Computed values

formula & symmetry & functional & result \\
\hline
TiMn & Pm-3m & r2SCAN & E_f -0.1 eV/atom \\
Ni1 O8 P2 Te1 & P-1 & r²SCAN+U & Curie–Weiss θ -1.2 K \\